Simulation summary

According to r²SCAN, ScReGe2 (Pbam) has a volume of 16.6 Å³ per atom.
At the r²SCAN level, Y₃Co₂Ag (P4/mmm) shows a bulk elastic modulus of 73 GPa.